Simulation summary

r2SCAN run on Ti2FeGa8 [P4/mmm] finished: volume = 15.3 Å³ per atom
r2SCAN+rVV10 run on Bi2O3 [Cm, #8] finished: magnetic moment = 0.00 μB per atom